Calculated properties

## Al at the coincidence interface of Ru(0001) with Al-terminated α-Al2O3(0001), area per solute 0.76 nm², supercell with 3:1 surface cells, rotation angle 30°, in-plane strains in Al2O3 of -1.6% and -1.6%
r2SCAN results
remark: not checked against measurements; an idealized interface, with no sites tried inside the Al2O3; the cell's two interfaces act on each other across the thin layer
solute free-surface segregation energy, Ru fracture surface vs bulk Ru substitutional site (negative if favourable): -1.08 eV

## Si vacancy close to the interface of a Si0.75Ge0.25 epilayer pseudomorphically strained to Si(001), Si0.75Ge0.25 side of interface 1, depth 4.8 Å, 4 Si first neighbours
TASK results
remark: one site in one model; a nearby site is lower; a lower state of another sort isn't counted; includes a wider rearrangement of the stack; the same calculation in HSE06 missed its lab check
E(0/-1) − E_V, with E_V of Si0.75Ge0.25: 0.38 eV
E(-1/-2) − E_V, with E_V of Si0.75Ge0.25: 0.44 eV

## shandite-type Pb2Pd3Se2, geometry optimized at the r²SCAN level
LAK results
ρ₀λ product along a (constant mean free path approximation): 48.2 ×10⁻¹⁶ Ω m²
c-axis ρ₀λ figure of merit in the constant-mean-free-path approximation: 42.9 ×10⁻¹⁶ Ω m²
ρλ product (constant mean free path, from the direction-averaged conductivity): 46.3 ×10⁻¹⁶ Ω m²

## NiSi(010) (clean surface, Pnma indexing, b = shortest axis), surface Ni atom (bonded to 4 Si, and to C of the adsorbate; 0.3 Å above the adsorbate-free surface's top heavy atom) beside intact adsorbed CO, surface concentration Γ = 0.89 nm⁻²
PBEsol ΔSCF on r²SCAN+rVV10 geometries results
remark: its lab check passed, but had no case like this; the thin slab distorts; the surface is metastable, as it has a lower form; its calibration, in a metal, may not carry over
Ni 2p3/2 binding energy (referenced to the Fermi level, calibrated to one measured line): 853.64 eV